First-principles data

DFT-r2SCAN gives a neutral In_i center in In3CuAg12 (space group #123) (32 atoms per supercell, pure elements as reference) (remark: doubtful) an energy of formation of 2.95 eV.
MACE-MPA-0 (machine-learned potential) gives a neutral Pd_Au center in GaAu2PdSc4 (space group #166) (32 atoms per supercell, pure elements as reference) an energy of formation of -0.17 eV.
DFT-r2SCAN predicts that a neutral Cu_i center in Sc5Y3N8 (space group #12) (32 atoms per supercell, pure elements as reference) (remark: doubtful) has an energy of formation of 4.64 eV.
DFT-PBEsol gives a neutral V_S center in barite (BaSO4) (48 atoms per supercell, pure elements as reference) an energy of formation of 13.91 eV.
DFT-PBEsol gives a neutral V_Ba center (12-fold site) in Tm2Ba3O5Cl2 (space group #139) (24 atoms per supercell, pure elements as reference) an energy of formation of 6.49 eV.
DFT-PBEsol predicts that a neutral V_O center (site 2 of 2) in GaNiLa2O6 (space group #12) (40 atoms per supercell, pure elements as reference) has an energy of formation of 2.61 eV.
r2SCAN+rVV10 predicts that a neutral V_W center (site 2 of 2) in WMn3O6 (space group #148) (40 atoms per supercell, pure elements as reference) (remark: not the ground state) has an energy of formation of 4.88 eV.
r2SCAN+D3(BJ) predicts that a neutral Zr-on-Y antisite in Y2ScZr3N6 (space group C2/m) (36-atom cell, from the pure elements) has an energy of formation of 0.14 eV.
DFT-r2SCAN predicts that a neutral Pd_Au center in AuPd5Fe2 (space group #55) (32 atoms per supercell, pure elements as reference) has an energy of formation of -0.11 eV.
DFT-HSE06 predicts that a neutral Bi-on-Li antisite (site 1 of 2) in NaLi2BiBr6 (space group R3) (40-atom cell, from the pure elements) (remark: doubtful: it includes the strain energy of another functional's geometry) has an energy of formation of 4.08 eV.
SevenNet-0 (machine-learned potential) gives a neutral Ta_W center (site 2 of 2) in SnW2TaS8 (space group #156) (36 atoms per supercell, pure elements as reference) (remark: doubtful: it includes the strain energy of another functional's geometry) an energy of formation of -0.71 eV.
r2SCAN+D3(BJ) gives a neutral V_Sr center in In6Ag3Sr2 (space group #157) (33 atoms per supercell, pure elements as reference) (remark: doubtful: it includes the strain energy of another functional's geometry) an energy of formation of 3.16 eV.